Task: estimate the rev-vdW-DF2 result for the dissociation of adsorbed Cp into adsorbed cyclo[CCHCHCHCH] and an adsorbed H atom on Ru(101̄5) (remark: this method missed its lab check).
Answer: barrier height from the adsorbed reactant to the transition state 0.40 eV

Task: estimate the RPBE//rev-vdW-DF2 result for the elementary step Mo(OH)* + * → MoO* + H* on Mo(111).
Answer: barrier height from the adsorbed reactant to the transition state 1.04 eV